Computed values

Formula, Space group, System, Method, Remark, Result
"Si0.5Ge0.5(100)-(2×1), with one H on each dimer atom", -, "etch step H(g) → H (on its neighbour Si), with the surface's Ge-Si parted (the first reaction of H• near the Ge-Si back bond of (*Si)2(*SiH)GeH), near the site: one Si atom starts bonded to Si at 2.35, Ge at 2.38, Ge at 2.40, Ge at 2.41 Å, 1.22 nm² cell", r²SCAN+rVV10, one random arrangement of the alloy, length of the new Si-H bond in the product 1.51 Å
F on O's site in amorphous Ga-Zn oxide (Ga:Zn = 5:1), -, "at an O site originally bonded to Ga at 1.84 Å, Ga at 1.88 Å, Ga at 1.90 Å", r2SCAN meta-GGA, a learned potential made the glass; not checked against measurements; one site in one model; includes a lasting rearrangement of the glass, transition level below conduction band (+1/-1) -0.27 eV
"hexagonal La2O3, clean (0001) surface", -, "ordered monolayer of the alcohol C10H5F17O (R-OH → RO* + H*, R = 1H,1H,2H,2H-perfluorodecyl, H* on a surface anion), 2.49 molecules per nm², 1 per cell", optB88-vdW on rev-vdW-DF2 geometries, not checked against measurements; includes a rearrangement of the surface, "reaction energy per molecule (from the uncoated surface and the gas, negative if favourable) -2.06 eV"
an O vacancy with added H near the interface of amorphous SiO2 on monolayer MoS2, -, 1.8 Å into the amorphous SiO2 from interface 1, HISS, one site in one model; includes a wider rearrangement of the stack; the same calculation in HSE06 missed its lab check, transition level above valence band of monolayer MoS2 (+1/0) 1.87 eV
Ti, P6_3/mmc, "Fe diffusing by the vacancy mechanism, on Ti's site, paired with a vacancy of Ti", r2SCAN meta-GGA, this method missed its lab check on differences between solutes; a lower path may be missing, activation energy of diffusion with equilibrium vacancies 3.05 eV; activation energy of diffusion at a fixed vacancy concentration 0.71 eV
hafnium oxide HfO2, Pca2_1, "complex formed by a Si dopant on a Hf site and an O interstitial (Si_{Hf}–O_{i}), charge +1, C1 symmetry", HSE06 at r²SCAN's lattice, -, bond length O-O (at the defect) 1.296 Å; mean distance from Si to 3 O neighbours (for the defect's Si) 1.756 Å
diamond cubic Si, Fd-3m, "substitutional Se (Se_{Si}), neutral", HSE06 hybrid DFT, "rough, as its electronic state depends on the k-points; the force constants are rough", stretching force constant between Se and Si (the 4 nearest Si) 2.1 eV/Å²
Ir self-diffusion along the coincidence interface of Ir(111) with β-Si3N4(0001), -, "matched at 25:3 surface cells, rotated by 30°, Si3N4 strained by 3.2% and 3.2%", r2SCAN meta-GGA, this method missed its lab check; an idealized interface, migration barrier of the Ir vacancy (along [-101]) 2.44 eV; migration barrier of the Ir vacancy (along [1-21]) 2.44 eV; migration barrier of the Ir self-interstitial (along [-101]) 3.98 eV; migration barrier of the Ir self-interstitial (along [1-21]) 3.98 eV
amorphous In-Ga-Zn-O (In:Ga:Zn = 1:2:1), -, "In atom (bonded to 5 O at 2.07 to 2.39 Å), defect-free, quenched sample 6", r2SCAN meta-GGA, "such values missed their lab check, which had only other elements; a learned potential made the glass", quadrupole coupling C_Q of ¹¹⁵In 185 MHz; field-gradient asymmetry η 0.68
bare RuAl(110) surface, -, "ordered monolayer of the phosphonic acid C6H6F9O3P (R-PO(OH)2 → RPO3H* + ½ H2, R = 1H,1H,2H,2H-perfluorohexyl), 2.66 molecules per nm², 1 per cell", r²SCAN+rVV10 on rev-vdW-DF2 geometries, not checked against measurements; r2SCAN+rVV10's magnetism here may be an artefact, "reaction energy per molecule (from the uncoated surface and the gas, negative if favourable) -2.29 eV; work function of the uncoated surface 4.81 eV"
(0001)-oriented 4H-SiC in which every outermost silicon atom carries one hydrogen atom, -, "etch step (*C)2SiH2 + H(g) → (*C)SiH3 + *C• (H• breaking the Si-C back bond, from the Si side; once the site has reacted with 1 H2), 0.98 nm² cell", r²SCAN+rVV10, on the hexagonally stacked one of this polytype's two terraces, "change in the cell's outward dipole (with the products adsorbed, from the surface before the step) 0.02 e Å"
gas-phase ligand exchange MoH2(EtCp)2 + SiH2Cl2 → MoH(EtCp)2Cl + SiH3Cl, -, -, transition-state theory with Eckart tunneling on r²SCAN-D4//ωB97X-D3(BJ), not checked against measurements, "log10 of the rate constant in cm³ molecule⁻¹ s⁻¹ (100 °C, high-pressure limit) -32.2; log10 of the rate constant in cm³ molecule⁻¹ s⁻¹ (200 °C, high-pressure limit) -28.8; log10 of the rate constant in cm³ molecule⁻¹ s⁻¹ (300 °C, high-pressure limit) -26.5; log10 of the rate constant in cm³ molecule⁻¹ s⁻¹ (400 °C, high-pressure limit) -24.9"
interstitial B near the interface of SiO2 on Si(001) (model 2), -, "0.6 Å into the Si from interface 1, bonded to 2 O + 1 Si at charge +1, bonded to 2 O + 1 Si at charge -1", HISS, one site in one model; shallow levels aren't counted; includes a wider rearrangement of the stack, stable charge with the Fermi level at the VBM of Si 1 e; stable charge with the Fermi level at the CBM of Si 0.00 e
amorphous In-Ga-Zn oxide (In:Ga:Zn = 1:4:1), -, "Ga atom (bonded to 4 O; 2.53 Å from the defect) at interstitial H (charge -1; as H on metal; nearest metals Ga at 1.7 Å, Zn at 1.9 Å, Ga at 2.5 Å, Ga at 2.6 Å and Ga at 3.2 Å)", LAK on r²SCAN geometries, such values missed their lab check; a learned potential made the glass; usually not the lowest form at this charge, quadrupole coupling C_Q of ⁷¹Ga -24.3 MHz
γ-InSe (R3m) doped with Br on 3.12% of the Se sites (5.3×10²⁰ cm⁻³), -, "bulk layered crystal, periodic array of neutral dopants, site beside 3 In (in its layer's upper half, along z), at the undoped r2SCAN+rVV10 lattice, site symmetry 3m, no spin-orbit coupling", TASK on r²SCAN+rVV10 geometries, "not checked against measurements; another form is close in energy, and other methods may prefer it", Fermi level above the conduction band edge (undoped host with as many electrons in rigid bands) 0.687 eV; density of states at the Fermi level (undoped host with as many electrons in rigid bands) 4.5e+21 per eV per cm³
dissociation of adsorbed CoCl2 into CoCl* and Cl* on the Co/Si-terminated (100) surface of CoSi at a Cl precoverage of 8.5 nm⁻², -, 1.17 nm² cell, harmonic transition-state theory on r²SCAN+rVV10//rev-vdW-DF2, "the same calculation in rev-vdW-DF2 missed its lab check on clean surfaces' barriers; the surface itself rearranges; the energy of spin polarization is rev-vdW-DF2's; the layer rearranges into a higher form than its reference, and a lower one may exist; an adsorbed state may be short-lived; the barrier may be too high, as the path starts above the reactants' lowest state; the products may have a lower form, or attract; only an estimate, as no saddle converged; the slab's lower magnetic state isn't used; may be off by tenths of an eV, from the treatment of spin", "log10 of the backward rate constant in s⁻¹ (300 °C, per site at unit coverages) 8.9"